AuCu2 (Fd-3m); EAM (force field) (remark: without LO-TO splitting); maximum zone-center phonon frequency (no LO-TO splitting): 371 cm⁻¹
NaZn2Ta3O10 (P4/mmm); PBE (remark: without LO-TO splitting); maximum zone-center phonon frequency (no LO-TO splitting): 882 cm⁻¹
AgCu2Al (P-6m2); PBEsol (remark: without LO-TO splitting); maximum zone-center phonon frequency (no LO-TO splitting): 333 cm⁻¹
chromium titanium tantalum nitride CrTiTaN3 (P3m1, No. 156); PET-OMat-S (machine-learned potential) (remark: without LO-TO splitting); maximum zone-center phonon frequency (no LO-TO splitting): 547 cm⁻¹
sodium lithium manganese oxide NaLiMn2O4 (P2/m, No. 10); MACE-MPA-0 (machine-learned potential) (remark: without LO-TO splitting); maximum zone-center phonon frequency (no LO-TO splitting): 562 cm⁻¹
CoNiGeSi (Pm, No. 6); MACE-MPA-0 (machine-learned potential) (remark: without LO-TO splitting); maximum zone-center phonon frequency (no LO-TO splitting): 338 cm⁻¹
CdSiN2 (R3m, No. 160), pressurized to 8 GPa; PBE (remark: without LO-TO splitting); maximum zone-center phonon frequency (no LO-TO splitting): 1091 cm⁻¹
Li2HOI (Pnma, No. 62); PBE (remark: without LO-TO splitting); maximum zone-center phonon frequency (no LO-TO splitting): 3563 cm⁻¹
HfZrGe2O8 (Pm, No. 6); MACE-MPA-0 (machine-learned potential) (remark: without LO-TO splitting); maximum zone-center phonon frequency (no LO-TO splitting): 792 cm⁻¹
Co-Pd-Sn compound Co3Pd3Sn2 (R3m, No. 160); MACE-MPA-0 (machine-learned potential) (remark: without LO-TO splitting); maximum zone-center phonon frequency (no LO-TO splitting): 202 cm⁻¹
GeSi11 (Pmm2, No. 25), +3% uniaxial deformation along [010]; r2SCAN (remark: without LO-TO splitting); maximum zone-center phonon frequency (no LO-TO splitting): 511 cm⁻¹
MoSn2 (P6222); SevenNet-l3i5 (machine-learned potential) (remark: doubtful: it relaxed to a cell whose proportions differ from the given one's by over 8%; without LO-TO splitting); maximum zone-center phonon frequency (no LO-TO splitting): 183 cm⁻¹
aluminum indium nitride Al5InN6 (P31m, No. 157); PET-OMAD-S (machine-learned potential) (remark: without LO-TO splitting); maximum zone-center phonon frequency (no LO-TO splitting): 747 cm⁻¹
magnesium indium oxide Mg2In2O5 (P63/mmc, No. 194); MACE-MPA-0 (machine-learned potential) (remark: without LO-TO splitting); maximum zone-center phonon frequency (no LO-TO splitting): 645 cm⁻¹
Cu-In-Sn compound CuIn2Sn2 (I4/mmm, No. 139); PET-OMAD-S (machine-learned potential) (remark: without LO-TO splitting); maximum zone-center phonon frequency (no LO-TO splitting): 121 cm⁻¹
indium gallium aluminum antimonide InGa2AlSb4 (Cm, No. 8); PBE (remark: without LO-TO splitting); maximum zone-center phonon frequency (no LO-TO splitting): 303 cm⁻¹